polar orthorhombic (Pca21) Hf0.5Zr0.5O2 with Gd on 6.25% of the cation sites and compensating vacancies on 1.56% of the O sites ((001) film, εxx = εyy = +3%, single SQS cell (Hf15Zr15Gd2O63)) was studied in GGA-PBEsol (remark: not checked against measurements), where its cell parameter a equals 5.417 Å, its unit-cell parameter b equals 5.204 Å and its lattice constant c equals 5.002 Å.
Within r²SCAN+rVV10, a free-standing (101) slab of tetragonal (P42/nmc) HfO2 with 5 cation layers (orientation given for a 3.6 × 3.6 × 5.2 Å bulk cell, each surface carrying 3 adsorbed NH3 per 45 Å²) (remark: not checked against measurements; it may have no barrier to the lower form; only metastable) is found to have a Δd_1,2/d_bulk (cation layers counted from the surface, average of both surfaces) of 0.4 % and a Δd_2,3/d_bulk (cation layers counted from the surface, average of both surfaces) of 0.4 %.
Within r²SCAN on HSE06 geometries, the H_i-As_Si associate in 4H-silicon carbide [P63mc, hexagonal] (4H polytype, charge +1, spin 1/2, on the quasi-cubic site of Si, about Cs symmetry, nucleus: Si with 4 C at 1.87 to 1.88 Å and 1 H at 2.10 Å, 3.23 Å from the atom with the most spin, mean of 2 alike) (remark: this charge is never the stable one) is found to have a spin density integrated over the atom's Voronoi cell of 0.009 electrons.
The H_i-B_Si associate in low quartz (silica) (charge +1, spin 1/2, about C1 symmetry, nucleus: Si with 4 O at 1.59 to 1.71 Å, 1.71 Å from the atom with the most spin) was studied in r²SCAN on HSE06 geometries (remark: HSE06, which gave the structure, may spread the hole too far), where its spin density integrated over the atom's Voronoi cell equals -0.009 electrons.
Within r²SCAN + Kubo-Greenwood on PBEsol geometries, a-Ni5Al3 (quenched from the melt, no thermal motion) (remark: this method missed its lab check on glasses; a learned potential made the glass) is found to have an electrical resistivity in the T → 0 limit of 90.3 μΩ·cm.
Within rev-vdW-DF2//r²SCAN+rVV10, the reaction [C4H10N]* + HfCp(NMe2)3 → NMe2* + [C4H10N]Hf(C5H5)(NMe2)2 (HfCp(NMe2)3 = (cyclopentadienyl)tris(dimethylamido)hafnium) at a full inhibitor layer of butylamine (bound by BuNH2 → C4H10N* + ½ H2; 6.1 per nm²), less one molecule per cell, on clean Cu(111) (1.48 nm² surface unit cell) (remark: not checked against measurements) is found to have a ΔE, separated reactants → adsorbed products of -0.12 eV and a reaction energy from the separated reactants to the separated products of 0.74 eV.
the reaction CH3* + O* → CH2* + OH* on Rh(111) was studied in rev-vdW-DF2 (remark: not checked against measurements), where its surface reaction energy ΔE, each adsorbate in its own cell equals 0.10 eV.
An O vacancy (charge +1; the missing O was bonded to 3 In; nearest metals In at 1.9 Å, In at 2.0 Å, In at 2.1 Å, In at 3.5 Å and In at 3.8 Å) in amorphous In-Zn oxide (In:Zn = 5:1) was studied in LAK on r²SCAN geometries (remark: not checked against measurements; a learned potential made the glass; it may ionize in a larger cell; this form is never the stable one in HSE06), where its square root of the second central moment of the full EPR spectrum due to In, Ga and H hyperfine interactions equals 170.8 mT, its square root of the second central moment of the full EPR spectrum due to In, Ga and H hyperfine interactions without the nucleus contributing most equals 106.7 mT and its normalized participation ratio of the spin density (~170-atom cell) equals 0.103.
Within harmonic transition-state theory on RPBE//rev-vdW-DF2, the elementary step IrF6* → IrF5* + F* on Al-covered Ir(111) with 11.6 preadsorbed Al atoms per nm² (1.03 nm² surface supercell) (remark: the surface itself rearranges; the search may have missed a lower arrangement of the layer; no saddle was found on the path; may be too fast, as any rise to the separated fragments isn't counted; further bonds break past the saddle) is found to have a log₁₀ of the surface reaction probability per collision from the gas phase at 300 °C of 0.0.
A C atom (bonded to O and Co; C-O 1.15 Å, C-Co 1.73 Å) of intact adsorbed CoCp(CO)2 on amorphous Al2O3 with 7.2 F per nm² (coverage 0.90 per nm²) was studied in r²SCAN ΔSCF on r²SCAN+rVV10 geometries (remark: not checked against measurements; one small patch, and a learned potential made the glass; the surface is metastable, as it has a lower form; a bond of the surface opens), where its core-level C 1s binding-energy shift (relative to C bonded to O and Co in gaseous CoCp(CO)2) equals 0.67 eV, its initial-state part of the C 1s shift (relative to C bonded to O and Co in gaseous CoCp(CO)2) equals 1.39 eV and its final-state (screening) part of the C 1s shift (relative to C bonded to O and Co in gaseous CoCp(CO)2) equals -0.72 eV.
Al(acac)(CH3) adsorbed on Ru(10-15) (acac: acetylacetonate) was studied in rev-vdW-DF2 (remark: some starts fell apart, so it may be short-lived), where its longest C-O bond length in the adsorbate equals 1.42 Å.
Within LDA on r²SCAN+rVV10 geometries, a freestanding (111)-oriented Hf0.5Zr0.5O2 thin film 5 cation layers thick, cut from the ferroelectric orthorhombic Pca2_1 phase (P along c, Hf and Zr ordered on alternate planes, adsorption of 1 × (F⁻ on the positive side, H⁺ on the negative side) per 45 Å²) (remark: not checked against measurements) is found to have a surface formation energy (mean of both faces, relative to the crystal and free HF at 0 K) of 1.07 J/m^2, an energy with respect to the bulk monoclinic (P21/c) phase and isolated HF at 0 K of 345.7 meV per cation, an energy of the parent bulk crystal relative to the bulk monoclinic (P21/c) phase of 43.3 meV per cation and an adsorption energy ΔE_ads of HF on the bare slab, normalized per pair of surface charges added (negative if stabilizing) of -2.963 eV.
Within r²SCAN+rVV10//rev-vdW-DF2, the elementary step AlCl* → Al* + Cl* on the Al-terminated (110) surface of Al3Ti (remark: the same calculation in rev-vdW-DF2 missed its lab check) is found to have an ETS − EIS, with the adsorbed reactant as initial state of 0.83 eV and a transition-state energy relative to the gas-phase reactant of -1.68 eV.
the reaction MoO2F2(g) + (CH3)2NNH2(g) → Mo(s) + 2 HCN(g) + 2 H2O(g) + 2 HF(g) was studied in CCSD(T) with measured sublimation enthalpies, where its change in enthalpy on reaction, ΔH, at 298 K equals 0.99 eV.
Within HSE06 hybrid DFT, the O-site F dopant in low-density a-InGaZnO4 (5.53 g/cc) (fourfold-coordinated O site, originally 1.82 Å from Zn, 1.90 Å from Ga, 2.21 and 2.49 Å from two In, Fermi level at the bottom of the conduction band, ½F2 and ½O2 as references) (remark: a learned potential made the glass; not checked against measurements; one site in one model; includes a lasting rearrangement of the glass) is found to have an energy required to form the defect in charge state -1 of 0.81 eV.
Within rev-vdW-DF2//r²SCAN+rVV10, the reaction SiH3CH3(g) → SiH2CH3* + H* (dissociative adsorption) at the two atoms of one dimer (bare Ge and bare Ge) on clean Si(001)-(2×1) surface with Ge as the topmost atomic layer (surface cell area 2.36 nm²) (remark: not checked against measurements) is found to have an adsorption energy of the reactant before it reacts (negative values mean binding) of -0.45 eV and a reaction energy from separated reactants to product of -1.36 eV.
Within HSE06 hybrid DFT, Ge on Si's site next to interstitial H in diamond cubic Si [Fd-3m] (net spin 0 μB at charge +1 and 1 μB at charge 0) (remark: one charge is never the lowest (negative U)) is found to have a donor level (+1/0) above Ev of 0.97 eV and a donor level (+1/0) below Ec of 0.18 eV.
A Cl atom (in ClMoO2; bonded to Mo, and to Ti of the surface) of the adsorbed product of the step MoO2Cl2 → MoO2Cl* + Cl* on TiN(100) (clean surface) (coverage 0.86 × 10¹⁴ cm⁻²) was studied in RPBE ΔSCF on r²SCAN+rVV10 geometries (remark: its lab check passed, but had no case like this; the product may have lower forms), where its Fermi-referenced Cl 2p3/2 XPS binding energy calibrated to a single measured peak equals 199.49 eV.
Within B2GP-PLYP-D3(BJ)//ωB97X-D3(BJ), the gas-phase dissociative electron attachment e⁻ + EtNH2 → C2H5⁻ + NH2 (parent molecule: ethylamine) (remark: not checked against measurements) is found to have an Eth (thermochemical, 0 K) of 3.82 eV.
Within ωB97X-D3(BJ), gaseous SnMe3(Me-amd)⁺ (doublet, cation of: (N,N'-dimethylacetamidinato)trimethyltin) is found to have a smallest C–Sn–N bond angle of 80 °, a maximum bond angle θ(C-Sn-N) of 147 ° and a N–Sn–N angle of 49 °.
Ir3ScSi7 [R-3c, rhombohedral] (after r2SCAN structural relaxation) was studied in LAK + Boltzmann transport with a constant relaxation time (remark: the same calculation in r2SCAN missed its lab check on Hall coefficients for a constant mean free path; its Fermi surface is small, so slight doping could change this greatly; the mean Hall coefficient's sign depends on the scattering that is assumed), where its weak-field ordinary Hall coefficient at 295 K with the magnetic field along the a axis equals 230 ×10⁻¹⁰ m³/C, its ordinary weak-field Hall coefficient at 295 K with the field along the c axis (negative for electron-like carriers) equals 56.4 ×10⁻¹⁰ m³/C and its ordinary RH at 295 K (low-field limit, directional average, negative if electron-like) equals 172 ×10⁻¹⁰ m³/C.
a vanadium substituent on the S sublattice of unsupported monolayer 2H-MoS2 was studied in dielectric-dependent range-separated hybrid r²SCAN (remark: such values missed their lab check), where its donor level (+1/0) above Ev equals 0.83 eV, its donor level (+1/0) below Ec equals 1.93 eV, its ε(+1/0) − E_vac equals -5.83 eV, its acceptor level (0/-1) above Ev equals 2.16 eV, its acceptor level (0/-1) below Ec equals 0.60 eV and its ε(0/-1) − E_vac equals -4.50 eV.
Within binary-encounter-Bethe (BEB) theory on Hartree-Fock orbitals with an ωB97M-V threshold, gaseous IrHF (name: fluorohydridoiridium) (remark: not checked against measurements; Hartree-Fock's electronic state may differ from DFT's; a ground state's spin is unsure) is found to have a total ionisation cross section σ_ion for 10 eV electrons of 0.0653 Å², a total ionisation cross section σ_ion for 12 eV electrons of 0.403 Å², a total ionisation cross section σ_ion for 15 eV electrons of 1.25 Å², a total ionisation cross section σ_ion for 20 eV electrons of 2.86 Å², a total ionisation cross section σ_ion for 30 eV electrons of 5.12 Å² and a total ionisation cross section σ_ion for 50 eV electrons of 6.96 Å².
rutile TiO2 with 1 In for Ti and 1 Cl for O in 8 formula units (lowest arrangement found, stress-free, space group Cm) was studied in r²SCAN+rVV10 (remark: not checked against measurements), where its mean distance between titanium and its coordinating neighbours equals 1.930 Å, its smallest nearest-neighbor distance around Ti equals 1.780 Å, its effective number of neighbours coordinating titanium equals 5.2, its greatest distance of any Ti atom from its ideal site equals 0.39 Å, its mean distance between indium and its coordinating neighbours equals 2.162 Å and its smallest nearest-neighbor distance around In equals 2.145 Å.
Within GGA-PBEsol, YMgIn [P-62m] (r2SCAN structure) is found to have a resistivity–mean free path product for transport along a, constant-λ approximation of 117 ×10⁻¹⁶ Ω m², a ρ₀λ product along c (constant mean free path approximation) of 46.5 ×10⁻¹⁶ Ω m² and a product of bulk resistivity and electron mean free path ρ0λ (constant λ, conductivity averaged over directions) of 77.9 ×10⁻¹⁶ Ω m².
Within HSE06 on r²SCAN geometries, an In atom (bonded to 5 O; 2.48 Å from the defect) at an O vacancy (charge 0; the missing O was bonded to 2 In, 1 Ga and 1 Zn; nearest metals In at 1.4 Å, Ga at 1.6 Å, In at 2.5 Å, Zn at 2.6 Å and Ga at 3.7 Å) in amorphous In-Ga-Zn oxide (In:Ga:Zn = 1:3:2) (remark: such values missed their lab check, which had only other elements; a learned potential made the glass) is found to have a ¹¹⁵In nuclear quadrupole coupling constant (C_Q) of 429 MHz.
Pt_Zr in tetragonal zirconium dioxide was studied in HSE06 hybrid DFT (remark: a further charge may be stable; the carriers may be the host's own; a charge may not be stable), where its most positive stable charge state equals 6 e.
Within r²SCAN-D4//ωB97X-D3(BJ), the gas-phase dissociation Si(O)MeCl → SiMeCl + O (remark: not checked against measurements) is found to have a 0 K bond dissociation energy of 6.30 eV.
gaseous Rh(NMe2) (name: (dimethylamido)rhodium) was studied in ωB97M-V//ωB97X-D3(BJ) (remark: the singlet is spin-contaminated, so the true gap is probably about twice this), where its E(singlet) − E(triplet) equals 0.19 eV.
Within RPBE//rev-vdW-DF2, Ni(acac)2* → Ni(CH3C(O)CHC(CH2)O)(acac)* + H* on Ni(111) (acac: acetylacetonate) (remark: this method puts whole depositions too far uphill) is found to have a surface reaction energy ΔE, each adsorbate in its own cell of -0.27 eV.
Within harmonic transition-state theory on optB88-vdW//rev-vdW-DF2, the reaction N2* → 2 N* on Al-terminated θ-CuAl2(001) (remark: the same calculation in rev-vdW-DF2 missed its lab check on barriers) is found to have a common logarithm of the rate constant of the back reaction in s⁻¹ per site, at 300 °C and unit coverages of -15.9 and a log₁₀ of the surface reaction probability per collision from the gas phase at 300 °C of -4.4.
the gas-phase reaction Al(CH3CH(CH3)O)(CH3)2 → Al(CH3CHO)(CH3)2 + CH3 was studied in ωB97M(2)//PBE0-D3(BJ) (remark: not checked against measurements), where its heat of reaction, ΔH, at 298 K equals 363.4 kJ/mol.